With DD-PBE0 on HSE06 geometries, we obtain for As_N–Be_Ga in wurtzite GaN [P6_3mc] (charge 0, spin 1/2, about Cs symmetry, nucleus: Be with 3 N at 1.73 Å and 1 As at 2.28 Å, part of the defect, 2.28 Å from the atom with the most spin) an isotropic hyperfine coupling constant for ⁹Be of 2.69 MHz, a dipolar hyperfine coupling constant T of ⁹Be (A∥ = a_iso + 2T) of -1.51 MHz, a ⁹Be nuclear quadrupolar coupling constant CQ of 1.59 MHz and a Voronoi atomic spin population ρ of 0.075 electrons. With PBEsol on HSE06 geometries, we obtain for Be_Si–F_i in 4H-SiC (4H polytype, charge 0, spin 1/2, on the hexagonal site of Si, about Cs symmetry, nucleus: Be with 1 F at 1.52 Å and 2 C at 1.71 Å, part of the defect, 2.46 Å from the atom with the most spin) an isotropic hyperfine coupling constant for ⁹Be of -0.20 MHz, a dipolar hyperfine coupling constant T of ⁹Be (A∥ = a_iso + 2T) of -1.01 MHz, a ⁹Be nuclear quadrupolar coupling constant CQ of -2.23 MHz and a Voronoi atomic spin population ρ of 0.037 electrons. With PBEsol on HSE06 geometries, we obtain for Be on Al's site next to Zn on Al's site in wurtzite AlN [P63mc] (charge -1, spin 1/2, about Cs symmetry, nucleus: Be with 4 N at 1.80 to 1.84 Å, part of the defect, 1.81 Å from the atom with the most spin) an isotropic hyperfine coupling constant for ⁹Be of 2.79 MHz, a dipolar hyperfine coupling constant T of ⁹Be (A∥ = a_iso + 2T) of -0.55 MHz, a ⁹Be nuclear quadrupolar coupling constant CQ of 0.32 MHz and a Voronoi atomic spin population ρ of 0.000 electrons.